{"formula": "gas-phase reaction Si2H6 + H2O → SiH3(OH) + SiH4", "xc": "transition-state theory on PBE0-D3(BJ)", "remark": "not checked against measurements; the barrier from the reactants' complex may be much higher", "lg(k′/s⁻¹) at 200 °C and 100 Pa coreactant partial pressure, pseudo-first-order": -13.6, "lg(k′/s⁻¹) at 300 °C and 100 Pa coreactant partial pressure, pseudo-first-order": -10.6, "lg(k′/s⁻¹) at 400 °C and 100 Pa coreactant partial pressure, pseudo-first-order": -8.5}
{"formula": "gas-phase reaction AlHMe2 + HF → AlHMeF + CH4", "xc": "transition-state theory on CCSD(T)//PBE0-D3(BJ)", "remark": "not checked against measurements; the reactants first form a complex; the barrier from the reactants' complex may be much higher", "lg(k′/s⁻¹) at 200 °C and 100 Pa coreactant partial pressure, pseudo-first-order": 5.0, "lg(k′/s⁻¹) at 300 °C and 100 Pa coreactant partial pressure, pseudo-first-order": 4.7, "lg(k′/s⁻¹) at 400 °C and 100 Pa coreactant partial pressure, pseudo-first-order": 4.4}
{"formula": "gas-phase reaction PBr3 + H2O → PBr2(OH) + HBr", "xc": "transition-state theory on ωB97M-V//PBE0-D3(BJ)", "remark": "not checked against measurements; the barrier from the reactants' complex may be much higher", "lg(k′/s⁻¹) at 200 °C and 100 Pa coreactant partial pressure, pseudo-first-order": -16.8, "lg(k′/s⁻¹) at 300 °C and 100 Pa coreactant partial pressure, pseudo-first-order": -13.4, "lg(k′/s⁻¹) at 400 °C and 100 Pa coreactant partial pressure, pseudo-first-order": -11.0}
{"formula": "gas-phase reaction B(NEtMe)3 + HF → BF(NEtMe)2 + HNEtMe", "xc": "transition-state theory on PBE0-D3(BJ)", "remark": "not checked against measurements; the barrier from the reactants' complex may be much higher", "lg(k′/s⁻¹) at 200 °C and 100 Pa coreactant partial pressure, pseudo-first-order": -2.6, "lg(k′/s⁻¹) at 300 °C and 100 Pa coreactant partial pressure, pseudo-first-order": -1.7, "lg(k′/s⁻¹) at 400 °C and 100 Pa coreactant partial pressure, pseudo-first-order": -1.1}
{"formula": "gas-phase reaction PH3 + NH3 → PH2(NH2) + H2", "xc": "transition-state theory on CCSD(T)//PBE0-D3(BJ)", "remark": "not checked against measurements; the barrier from the reactants' complex may be much higher", "lg(k′/s⁻¹) at 200 °C and 100 Pa coreactant partial pressure, pseudo-first-order": -26.8, "lg(k′/s⁻¹) at 300 °C and 100 Pa coreactant partial pressure, pseudo-first-order": -21.5, "lg(k′/s⁻¹) at 400 °C and 100 Pa coreactant partial pressure, pseudo-first-order": -17.8}
{"formula": "gas-phase reaction Rh(iPr-amd)(chd) + H2 → RhH(chd) + HiPr-amd", "case": "chd: 1,3-cyclohexadiene, iPr-amd: N,N'-diisopropylacetamidinato", "xc": "transition-state theory on ωB97M(2)//PBE0-D3(BJ)", "remark": "not checked against measurements; the saddle lies below the separated products; oxidative addition wasn't searched", "lg(k′/s⁻¹) at 200 °C and 100 Pa coreactant partial pressure, pseudo-first-order": -7.7, "lg(k′/s⁻¹) at 300 °C and 100 Pa coreactant partial pressure, pseudo-first-order": -4.4, "lg(k′/s⁻¹) at 400 °C and 100 Pa coreactant partial pressure, pseudo-first-order": -2.1}
{"formula": "gas-phase reaction Sn(tBu)(NMe2)3 + HF → SnF(NMe2)3 + isobutane", "xc": "transition-state theory on PBE0-D3(BJ)", "remark": "not checked against measurements; the barrier from the reactants' complex may be much higher", "lg(k′/s⁻¹) at 200 °C and 100 Pa coreactant partial pressure, pseudo-first-order": -8.8, "lg(k′/s⁻¹) at 300 °C and 100 Pa coreactant partial pressure, pseudo-first-order": -6.9, "lg(k′/s⁻¹) at 400 °C and 100 Pa coreactant partial pressure, pseudo-first-order": -5.5}
{"formula": "gas-phase reaction SiH2Br2 + NH3 → SiH2Br(NH2) + HBr", "xc": "transition-state theory on ωB97M(2)//PBE0-D3(BJ)", "remark": "not checked against measurements; the barrier from the reactants' complex may be much higher", "lg(k′/s⁻¹) at 200 °C and 100 Pa coreactant partial pressure, pseudo-first-order": -0.7, "lg(k′/s⁻¹) at 300 °C and 100 Pa coreactant partial pressure, pseudo-first-order": -0.2, "lg(k′/s⁻¹) at 400 °C and 100 Pa coreactant partial pressure, pseudo-first-order": 0.2}
{"formula": "gas-phase reaction ZnEt2 + H2S → ZnEt(SH) + C2H6", "xc": "transition-state theory on r2SCAN-D4//PBE0-D3(BJ)", "remark": "not checked against measurements; the barrier from the reactants' complex may be much higher", "lg(k′/s⁻¹) at 200 °C and 100 Pa coreactant partial pressure, pseudo-first-order": -2.8, "lg(k′/s⁻¹) at 300 °C and 100 Pa coreactant partial pressure, pseudo-first-order": -1.9, "lg(k′/s⁻¹) at 400 °C and 100 Pa coreactant partial pressure, pseudo-first-order": -1.2}
{"formula": "the gas-phase reaction IrCl(PF3)2 + H2 → IrH(PF3)2 + HCl", "xc": "transition-state theory on r2SCAN-D4//PBE0-D3(BJ)", "remark": "not checked against measurements; the saddle lies below the separated products; oxidative addition wasn't searched", "lg(k′/s⁻¹) at 200 °C and 100 Pa coreactant partial pressure, pseudo-first-order": -5.3, "lg(k′/s⁻¹) at 300 °C and 100 Pa coreactant partial pressure, pseudo-first-order": -2.8, "lg(k′/s⁻¹) at 400 °C and 100 Pa coreactant partial pressure, pseudo-first-order": -1.1}
{"formula": "gas-phase reaction Ru(EtCp)(dmpd) + H2 → Ru(dmpd)H + EtCpH", "case": "dmpd: 2,4-dimethylpentadienyl", "xc": "transition-state theory on ωB97M-V//PBE0-D3(BJ)", "remark": "not checked against measurements; the saddle lies below the separated products; oxidative addition wasn't searched", "lg(k′/s⁻¹) at 200 °C and 100 Pa coreactant partial pressure, pseudo-first-order": -21.9, "lg(k′/s⁻¹) at 300 °C and 100 Pa coreactant partial pressure, pseudo-first-order": -16.2, "lg(k′/s⁻¹) at 400 °C and 100 Pa coreactant partial pressure, pseudo-first-order": -12.2}
{"formula": "the gas-phase reaction WO2Br2 + SiH4 → WO2HBr + SiH3Br", "xc": "transition-state theory on PBE0-D3(BJ)", "remark": "not checked against measurements", "lg(k′/s⁻¹) at 200 °C and 100 Pa coreactant partial pressure, pseudo-first-order": -8.0, "lg(k′/s⁻¹) at 300 °C and 100 Pa coreactant partial pressure, pseudo-first-order": -6.1, "lg(k′/s⁻¹) at 400 °C and 100 Pa coreactant partial pressure, pseudo-first-order": -4.8}